TASK predicts that In on Hf's site near the interface of amorphous HfO2 on amorphous In2O3 (1.3 Å into the amorphous HfO2 from interface 1, at a site bonded to 6 O) (remark: one site in one model; a metastable level in HSE06; involves a charge at which the stack's own anions bond to each other; not converged with the cell's size; the same calculation in HSE06 missed its lab check) has a transition level above valence band of amorphous In2O3 (+1/0) of 0.89 eV.